DFT results

antiparallel bilayer of Sb2Te3 in AbCaB BaCbA stacking, stacking notation starts at the bottom, capitals mark anions by r2SCAN+rVV10 (remark: not checked against measurements) -> energy relative to AbCaB CbAcB stacking 131.67 meV per unit cell, distance from the top atomic plane of the lower layer to the bottom atomic plane of the upper layer 3.987 Å